Simulation summary

Within r2SCAN meta-GGA, vacant N site near the boundary between Al2O3 and GaN(0001) (in GaN, 6.1 Å from interface 2 (GaN (000-1), N face, against Al2O3), 4 Ga neighbours) (remark: one site in one model; one charge is only metastable; the same calculation in HSE06 missed its lab check) is found to have a +2/+1 trap level above the GaN valence band edge of -0.04 eV, a +1/0 trap level above the GaN valence band edge of 2.37 eV and a 0/-1 trap level above the GaN valence band edge of 2.54 eV.
an O vacancy with added F near the interface of SiO2 on the polar faces of GaN (SiO2/GaN interface #1 (Ga-polar, (0001)), 0.7 Å on the amorphous SiO2 side) was studied in TASK (remark: one site in one model; one charge is only metastable; the same calculation in HSE06 missed its lab check), where its 0/-1 trap level above the GaN valence band edge equals 3.14 eV.
a near-interface H interstitial at coherently strained Al0.25Ga0.75N on GaN(0001) (N-face (000-1) GaN against Al0.25Ga0.75N, interface 2, 2.5 Å into the GaN, neighbours 1 N (charge +1) or 3 Ga (charge -1)) was studied in HSE06 hybrid DFT (remark: one site in one model; this method missed its lab check), where its +1/-1 trap level above the GaN valence band edge equals 2.87 eV, its energy from the +1/-1 defect transition level up to the GaN CBM equals 0.35 eV, its +1/-1 trap level above the Al0.25Ga0.75N valence band edge equals 3.05 eV and its energy from the +1/-1 defect transition level up to the Al0.25Ga0.75N CBM equals 0.66 eV.
H interstitial near Si3N4 on both polar faces of GaN (N-face GaN(000-1)/a-Si3N4 interface 2, 1.8 Å inside the Si3N4, first shell of 1 N for defect charge +1 and 1 Si for -1) was studied in HSE06 hybrid DFT (remark: one site in one model; a metastable level; the H stays a proton, with its electrons on the stack's own atoms; its depth differs with its charge; this method missed its lab check), where its 0/-1 trap level above the GaN valence band edge equals 2.94 eV, its energy from the 0/-1 defect transition level up to the GaN CBM equals 0.27 eV, its (0/-1) charge transition level above the VBM of amorphous Si3N4 equals 2.60 eV and its separation between the amorphous Si3N4 conduction-band edge and the 0/-1 trap level, E_C − E_t equals 1.84 eV.
an N vacancy near the interface of pseudomorphic Al0.5Ga0.5N on GaN(0001) (6.2 Å into the GaN from interface 2, the N face, (000-1), of GaN against Al0.5Ga0.5N, at a site bonded to 4 Ga) was studied in HISS (remark: one site in one model; a metastable level in HSE06; the same calculation in HSE06 missed its lab check), where its +3/+2 trap level above the GaN valence band edge equals 0.90 eV and its +2/+1 trap level above the GaN valence band edge equals 0.85 eV.
Within TASK, an N dangling bond (backed by three Ga) with added H near the interface of Al2SiO5 on GaN(0001) (1.2 Å into the GaN from interface 2, the N face, (000-1), of GaN against Al2SiO5) (remark: one site in one model; a lower structure may be missing; the same calculation in HSE06 missed its lab check) is found to have a +1/0 trap level above the GaN valence band edge of 0.23 eV.